We ran r2SCAN+rVV10//rev-vdW-DF2 on the reaction Zn(Me-amd)* → Zn* + Me-amd* on Ir(111) (Me-amd: N,N'-dimethylacetamidinate) (remark: this method puts whole depositions too far uphill) and found that its energy change of the surface reaction, each species adsorbed on its own is -0.29 eV.
We ran r2SCAN+rVV10 on the reaction LaCp3 → La(C5H5)2* + C5H5* (LaCp3 = tris(cyclopentadienyl)lanthanum) on clean W(110) surface (1.13 nm² cell) (remark: not checked against measurements) and found that its reaction energy to the adsorbed products, relative to the separated reactants is -3.59 eV.
When the elementary step CH<sub>2</sub>C(O)CHC(CH)O* + * → CH<sub>2</sub>C(O)CHC(C)O* + H* on Mo(321) is calculated with optB88-vdW//rev-vdW-DF2 (remark: not checked against measurements), the energy change of the surface reaction, each species adsorbed on its own is -0.65 eV.
We ran HSE06-D3(BJ)//r2SCAN+rVV10 on the reaction O-Hf(NEtMe)3* → O-Hf(NEtMe)(NMeCHMe)* + HNEtMe (hydrogen transfer between ligands; following O-H* + Hf(NEtMe)4 → O-Hf(NEtMe)3* + HNEtMe; the grafted Hf is bonded to one O and one OH of the surface) on α-cristobalite SiO2(101) with 4.9 single silanols per nm² (1.63 nm² cell) (remark: not checked against measurements; other bonds change too) and found that its reaction energy to the separated products is 1.84 eV, its E<sub>rxn</sub>, adsorbed final state, no desorption is 0.62 eV and its desorption energy of the gas-phase product is 1.22 eV.
We ran ωB97M-V//r2SCAN+rVV10 on the reaction HfI4 → HfI3* + I* on OH-terminated amorphous Al<sub>2</sub>O<sub>3</sub> (7.2 OH nm⁻²) (1.11 nm² cell) (remark: not checked against measurements; one patch of a glass that a learned potential made; other bonds change too; the slab has a lower form) and found that its reaction energy to the adsorbed products, relative to the separated reactants is -2.60 eV.
When the reaction [C6H6N]* + Hf(NMe2)4 → NMe2* + [C6H6N]Hf(NMe2)3 (Hf(NMe2)4 = tetrakis(dimethylamido)hafnium) at a full inhibitor layer of aniline (bound by aniline + OH* → C6H6N* + H2O; 3.6 per nm²), less one molecule per cell, on wurtzite CoO(0001) with 5.7 bridging OH per nm² (a model of cobalt's native oxide) (1.40 nm² cell) is calculated with rev-vdW-DF2//r2SCAN+rVV10 (remark: not checked against measurements; this method nearly closes the oxide's gap), the ΔE, separated reactants → separated products is 0.23 eV.
We ran HSE06-D3(BJ)//r2SCAN+rVV10 on the reaction O-H* + Ru(EtCp)2 → O-Ru(EtCp)* + EtCpH (Ru(EtCp)2 = bis(ethylcyclopentadienyl)ruthenium) at a full inhibitor layer of butanethiol (bound by BuSH + OH* → C4H9S* + H2O; 3.3 per nm²) on OH-terminated amorphous HfO<sub>2</sub> (6.7 OH nm⁻²) (1.19 nm² cell) (remark: not checked against measurements; one patch of a glass that a learned potential made) and found that its reaction energy to the adsorbed products, relative to the separated reactants is 0.64 eV.
When the reaction Hacac → acac* + H* (by O-H scission; Hacac = acetylacetone (enol)) on OH-terminated amorphous Ta<sub>2</sub>O<sub>5</sub> (4.7 OH nm⁻²) (1.27 nm² cell) is calculated with optB88-vdW//r2SCAN+rVV10 (remark: not checked against measurements; one patch of a glass that a learned potential made; the product is barely a minimum; the slab has a lower form), the reaction energy to the adsorbed products, relative to the separated reactants is -1.26 eV.
We ran optB88-vdW//rev-vdW-DF2 on scission of surface-bound CH<sub>3</sub>C into surface-bound CH<sub>3</sub> and a carbon adatom on the Si termination of NiSi<sub>2</sub>(111) (remark: not checked against measurements) and found that its energy change of the surface reaction, each species adsorbed on its own is 0.33 eV.
We ran optB88-vdW//rev-vdW-DF2 on TaNCl* decomposition to TaCl* + N* on the N termination of ε-TaN(10-11) (remark: this method puts whole depositions too far uphill) and found that its energy change of the surface reaction, each species adsorbed on its own is 0.89 eV.
When the reaction SiCl3* → SiCl2* + Cl* on Si-terminated ZrSi2(021) (axes c < a < b) is calculated with r2SCAN+rVV10//rev-vdW-DF2 (remark: not checked against measurements), the energy change of the surface reaction, each species adsorbed on its own is -0.72 eV.
We ran r2SCAN+rVV10 on the reaction Ru(dmbd)(CO)3 → Ru(dmbd)(CO)2* + CO* (Ru(dmbd)(CO)3 = tricarbonyl(2,3-dimethylbutadiene)ruthenium) at a full inhibitor layer of trimethoxy(propyl)silane (bound by Si(nPr)(OMe)3 → SiC5H13O2* + CH3O*; 1.7 per nm²) on bare TiN(100) (1.78 nm² cell) (remark: not checked against measurements) and found that its reaction energy to the adsorbed products, relative to the separated reactants is 0.14 eV.
When the etch step (*Si)SiF3 + F(g) → *Si• + SiF4(g) (F• breaking the last Si-Si back bond; once the site has reacted with 2 F2; Ge in place of one of the site's Si neighbours) on (2×1)-reconstructed Si(100) carrying one F on every dimer atom (1.18 nm² cell) is calculated with r2SCAN+rVV10 (remark: not checked against measurements; its electronic state is in doubt), the reaction energy from the separated reactants to the adsorbed products, before desorption is -4.71 eV and the desorption energy of the volatile product is 0.53 eV.
We ran rev-vdW-DF2 on HCN(ads) → CH(ads) + N(ads) on NiSi(010) (Ni/Si termination, b < a < c) (remark: not checked against measurements) and found that its energy change of the surface reaction, each species adsorbed on its own is -0.76 eV.
We ran optB88-vdW//rev-vdW-DF2 on H loss from CH<sub>2</sub>C(CH)CH* to give CHC(CH)CH* and H* on the Si-terminated (10-11) facet of hexagonal-phase MoSi<sub>2</sub> (remark: not checked against measurements) and found that its energy change of the surface reaction, each species adsorbed on its own is 0.16 eV.
When the reaction Ti(CH3)Cl2* → TiCl2* + CH3* on Al-terminated Al3Ti(110) is calculated with optB88-vdW//rev-vdW-DF2 (remark: this method puts whole depositions too far uphill), the energy change of the surface reaction, each species adsorbed on its own is 0.24 eV.
We ran r2SCAN+rVV10 on the reaction N-H* + MoCl5 → N-MoCl4* + HCl at a full inhibitor layer of CF3C2H4SH (bound by CF3C2H4SH + NH2* → C3H4SF3* + NH3; 3.4 per nm²), less one molecule per cell, on a-Si<sub>3</sub>N<sub>4</sub> with an areal density of 4.3 per nm² for NH<sub>2</sub> and 4.3 per nm² for NH (1.16 nm² cell) (remark: not checked against measurements; its edge-sharing tetrahedra may be unusually reactive; one patch of a glass that a learned potential made; the reference layer relaxed to a lower form; the slab has a lower form) and found that its ΔE, separated reactants → separated products is -0.03 eV.
When the reaction [C3H7O]* + HfCl4 → Cl* + [C3H7O]HfCl3 at a full inhibitor layer of isopropanol (bound by iPrOH → C3H7O* + ½ H2; 3.8 per nm²) on clean Ru(0001) surface (1.57 nm² cell) is calculated with rev-vdW-DF2//r2SCAN+rVV10 (remark: not checked against measurements; the separated products may be too high), the ΔE, separated reactants → separated products is -0.40 eV.
We ran optB88-vdW//rev-vdW-DF2 on AlH(CH<sub>3</sub>)<sub>2</sub>Cl* + RuCl(CO)<sub>3</sub>* → Ru(CH<sub>3</sub>)Cl(CO)<sub>3</sub>* + AlH(CH<sub>3</sub>)Cl* on RuAl(100) (Al termination) (remark: this method puts whole depositions too far uphill) and found that its energy change of the surface reaction, each species adsorbed on its own is 0.73 eV.
When the reaction C6H11O* + H2 → C6H12O + H* at a full inhibitor layer of 3-hexyne (bound by hexyne + H* → C6H11*; 3.0 per nm²) on hydroxylated monoclinic ZrO2(-111), with 4.5 bridging OH per nm² (1.33 nm² cell) is calculated with rev-vdW-DF2//r2SCAN+rVV10 (remark: r2SCAN+rVV10 missed its lab check on layers' densities and losses), the reaction energy to the adsorbed products, relative to the separated reactants is 1.13 eV, the ΔE, separated reactants → separated products is 1.92 eV and the E<sub>des</sub> of the gaseous product is 0.79 eV.
When the reaction CH3CH2CH3* → CH3CH2CH2* + H* on Al/Ir-terminated IrAl(110) is calculated with RPBE//rev-vdW-DF2 (remark: not checked against measurements), the energy change of the surface reaction, each species adsorbed on its own is 0.25 eV.
When the reaction Si-O + H2O → Si-OH + H-O of one molecule with one Si-O bond in Hf<sub>2</sub>Si<sub>2</sub>O<sub>5</sub>N<sub>2</sub> in the amorphous state (at one 1.62 Å bond picked for a low transition state and for a low product, with the attacked Si bonded to 3 O and 1 N, and the leaving O to 2 Si at an angle of 132° to the bond) is calculated with r2SCAN on r2SCAN+rVV10 geometries (remark: the same calculation in r2SCAN+rVV10 missed its lab check on reaction energies; a learned potential made the glass; other bonds change too; the search is unsure in glasses with a metal; includes a lasting rearrangement of the glass), the energy of reaction from the separated gas molecule and glass, negative when energetically favored is -0.87 eV.
When the reaction Si-H + H2 → Si-H + H2 of one molecule with one Si-H bond in Si<sub>36</sub>N<sub>22</sub>C<sub>28</sub>H<sub>54</sub> model of a-SiCN:H at 39 at% H (at one 1.48 Å bond picked as typical, with the attacked Si bonded to 1 H, 1 N and 2 C, and the leaving H to 1 Si) is calculated with PBE0-D3(BJ) on r2SCAN+rVV10 geometries (remark: the same calculation in r2SCAN+rVV10 missed its lab check on reaction energies; the glass is a bond-switching model; an exchange, so it measures only a rearrangement of the glass), the ΔE<sub>r</sub> (free gas + empty glass → reacted glass + free gaseous byproduct, < 0 if favorable) is 0.00 eV.
When ring opening of adsorbed cyclo[CCCH<sub>2</sub>CHCHCHCHCH] to CH<sub>2</sub>CHCHCHCHCHCC* on Cu(111) is calculated with optB88-vdW//rev-vdW-DF2 (remark: not checked against measurements), the energy change of the surface reaction, each species adsorbed on its own is 0.03 eV.
When the reaction O-ZnEt* + OH → O-Zn(OH)* + Et (ligand's substitution by a radical; following O-H* + ZnEt2 → O-ZnEt* + C2H6; the grafted Zn is bonded to one O and one OH of the surface) on hydroxylated (0001) surface of wurtzite-type ZnO, bearing 5.6 bridging OH groups per square nanometre (1.08 nm² cell) is calculated with rev-vdW-DF2//r2SCAN+rVV10 (remark: not checked against measurements; the polar slab has an unscreened field), the energy of reaction between isolated reactants and isolated products is -1.62 eV.
We ran r2SCAN+rVV10 on the reaction BH2* → BH* + H* (decomposition of an adsorbed fragment; the group's H moves to a surface Si atom that is three or more bonds from its site, and its B atom bonds to a surface Si atom that is two bonds from its site) at the two atoms of one dimer (Si-BH2 and Si-H) on otherwise clean Si(001)-2×1 with one Ge atom substituted at the nearest equivalent top-layer site that is not bonded to the site (2.36 nm² cell) (remark: not checked against measurements; a bare dimer is flat rather than buckled in some state; the surface rearranged as it relaxed) and found that its Δ<sub>r</sub>E is -0.61 eV and its reaction energy to the product at the most stable site found is -0.78 eV.
We ran r2SCAN+rVV10//rev-vdW-DF2 on the dissociation of adsorbed SiH<sub>2</sub>I<sub>2</sub> into adsorbed SiH<sub>2</sub>I and adsorbed I on the Ru/Si-terminated (110) surface of CsCl-type RuSi (remark: not checked against measurements) and found that its energy change of the surface reaction, each species adsorbed on its own is -0.62 eV.
We ran rev-vdW-DF2 on the reaction SiClF2* → SiF2* + Cl* on Ni-terminated δ-Ni2Si(100) (axes b < a < c) (remark: not checked against measurements) and found that its energy change of the surface reaction, each species adsorbed on its own is 0.10 eV.
We ran rev-vdW-DF2 on decomposition of surface-bound CH to atomic C and H on the silicon-terminated (111) facet of CoSi<sub>2</sub> (remark: not checked against measurements; the surface itself rearranges) and found that its energy change of the surface reaction, each species adsorbed on its own is 0.58 eV.
When the elementary step BHCl* + * → BH* + Cl* on Rh(211) is calculated with RPBE//rev-vdW-DF2 (remark: not checked against measurements), the energy change of the surface reaction, each species adsorbed on its own is -0.83 eV.
When the reaction MoO2Br2 → MoO2* + Br* + Br* (in which further bonds part too) on bare C54-TiSi2(001) (1.57 nm² cell) is calculated with rev-vdW-DF2//r2SCAN+rVV10 (remark: not checked against measurements; other bonds change too; the slab has a lower form), the reaction energy to the adsorbed products, relative to the separated reactants is -6.00 eV.